Calculations on the CH₃CH₂CH₂CH₃ adsorbate on Rh(111) with rev-vdW-DF2 yield a d(C–C) in the adsorbate of 1.52 Å.
Calculations on CH₃CH₂CH₃ on the Si-terminated (111) surface of CoSi₂ with rev-vdW-DF2 yield a d(C–C) in the adsorbate of 1.53 Å.
With rev-vdW-DF2, we obtain for CH₃CH(CH₃)CH₃(ads) on IrAl(110) with Al/Ir termination a d(C–C) in the adsorbate of 1.52 Å and a d_C–H of the adsorbed species of 1.15 Å.
With rev-vdW-DF2, we obtain for Ni(tmeda)(CH3)Cl adsorbed on Al/Ni-terminated NiAl(110) (tmeda: tetramethylethylenediamine) (remark: a bond is so stretched that an adsorbate may be little more than its pieces) a d(C–C) in the adsorbate of 1.53 Å and a d_Ni–Cl of the adsorbed species of 2.25 Å.
With rev-vdW-DF2, we obtain for Ni(CH3NC(CH3)NCH2)(Me-amd) adsorbed on Ni/Si-terminated NiSi(111) (Me-amd: N,N'-dimethylacetamidinate) a d(C–C) in the adsorbate of 1.50 Å and a longest Ni-N bond length in the adsorbate of 2.23 Å.
With rev-vdW-DF2, we obtain for Ti(N(CH3)2)2(C2H5)Cl adsorbed on Al-terminated γ-TiAl(110) a d(C–C) in the adsorbate of 1.54 Å, a d_Ti–H of the adsorbed species of 2.08 Å, a longest Ti-N bond length in the adsorbate of 2.33 Å, a longest C-N bond length in the adsorbate of 1.48 Å and a d_Ti–Cl of the adsorbed species of 2.46 Å.
With rev-vdW-DF2, we obtain for CH3CH2CH2CH3 adsorbed on Si-terminated tetragonal WSi2(112) a d(C–C) in the adsorbate of 1.53 Å.
With rev-vdW-DF2, we obtain for CH3N(CH)CH2CH2N(CH2)CH3 adsorbed on Al/Co-terminated CoAl(110) (remark: some starts fell apart, so it may be short-lived) a d(C–C) in the adsorbate of 1.52 Å and a d_C–H of the adsorbed species of 1.19 Å.
Calculations on Ru(Me-amd)(CO) adsorbed on Ru(10-11) (Me-amd: N,N'-dimethylacetamidinate) with rev-vdW-DF2 (remark: close to its periodic image, so may depend on the cell's size) yield a d(C–C) in the adsorbate of 1.51 Å, a d_Ru–C of the adsorbed species of 1.96 Å and a d_C–O of the adsorbed species of 1.24 Å.